Calculated properties

With RPBE, we obtain for NH₂/Re(0001), clean surface (molecularly adsorbed at 0.95 per nm²) a closest bonding distance of adsorbate N to surface Re of 2.17 angstrom.